Computed values

At the PBEsol + Landauer transport level, O at the Σ5 (310)[001] symmetric tilt grain boundary in bcc Mo (interstitial, 3.19 solute atoms per nm²) (remark: the same calculation in r2SCAN missed its lab check on pure metals' clean boundaries) shows a solute-induced increase in specific grain boundary resistance of 0.345 fΩ m², a specific resistance (resistance × area) of 0.981 fΩ m², a mean electron reflection probability of 55.4 % and an areal Landauer conductance of 0.5648 ×10¹⁵ S/m².